1. orthorhombic Ta3AcLa2O12 (Cmc21): r2SCAN meta-GGA magnetic moment per atom 0.00 μB/atom
2. trigonal Te9S (P3121): r2SCAN meta-GGA magnetic moment per atom 0.00 μB/atom
3. orthorhombic K5O (Cmcm): r2SCAN meta-GGA magnetic moment per atom 0.00 μB/atom
4. triclinic GdB3O6 (gadolinium metaborate) (P-1): r2SCAN meta-GGA magnetic moment per atom 0.00 μB/atom
5. cubic Sc5MgO8 (F-43m): r2SCAN meta-GGA magnetic moment per atom 0.00 μB/atom
6. tetragonal BeAs (I4/mmm): r2SCAN meta-GGA magnetic moment per atom 0.00 μB/atom
7. trigonal Mo2Al2BiSmO12 (P-3): r2SCAN+U (remark: 4f moments left out) magnetic moment per atom 0.00 μB/atom
8. trigonal ScAsS (P3m1): r2SCAN meta-GGA magnetic moment per atom 0.00 μB/atom
9. tetragonal GaSbS4 (I-4): r2SCAN+rVV10 magnetic moment per atom 0.00 μB/atom
10. orthorhombic Pa3InN6 (Cmc21): r2SCANh magnetic moment per atom 0.00 μB/atom
11. AlB2-type Al2Th: DFT (PBEsol) magnetic moment per atom 0.00 μB/atom
12. orthorhombic ZnHgCuBr5 (C222): r2SCAN+rVV10 magnetic moment per atom 0.00 μB/atom
13. rhombohedral LiSiB3 (R-3m): r2SCAN meta-GGA magnetic moment per atom 0.00 μB/atom
14. tetragonal NbTiN2 (P4/mmm): r2SCAN meta-GGA magnetic moment per atom 0.00 μB/atom
15. LaSF (P4/nmm): r2SCAN meta-GGA magnetic moment per atom 0.00 μB/atom
16. LiBa2SrGaP2H2S (Pmm2): SCAN magnetic moment per atom 0.00 μB/atom